DFT results

We ran HSE06 hybrid DFT on the (110) facet of SrRh₂SiGe in P4/nmm, no. 129 (slab thickness = 6.3 Å) and found that its E_vac − EF is 3.55 eV.
When S substituting for C in VMoC in Pca21 (1 in 8) is calculated with v2-sregTM, the DOS near EF (about ±0.4 eV) is 0.619 states/eV per atom.
We ran r2SCAN+SOC on a sodium-for-zirconium substitution in ZrAgZn₂ in P4/mmm, no. 123 (sublattice concentration 1/8) (remark: doubtful: the average over energy may be far from the value at the Fermi level itself, and can even change the other way) and found that its DOS near EF (about ±0.4 eV) is 0.488 states/eV per atom.
We ran PET-OMat-S (machine-learned potential) on a neutral vacancy on the chlorine sublattice (4-fold site) in Tl₃CoCl₅ in I4/mcm, no. 140 (36-atom simulation cell, with respect to the elemental phases) and found that its formation enthalpy is 1.69 eV.
We ran MACE-MPA-0 (machine-learned potential) on Cs3RbTeSSe4 in Cm and found that its B0 is 11 GPa.
We ran r2SCAN meta-GGA on the (010) facet of Ti₅WGe₂Si₂ in Cmmm, no. 65 (slab thickness = 6.5 Å) and found that its DOS near EF (about ±0.2 eV) is 0.750 states/eV per atom.
We ran r2SCAN+SOC on a neutral vacancy on the lanthanum sublattice in LaAuAs in P3m1, no. 156 (periodic cell with 27 atoms) and found that its DOS near EF (about ±0.4 eV) is 0.420 states/eV per atom.
When the (112̄0) facet of Ir₂BiO₆ in P3̄1m, no. 162 (slab thickness = 7.9 Å) is calculated with HISS (remark: not the ground state), the total magnetic moment per atom is 0.33 μ_B/atom.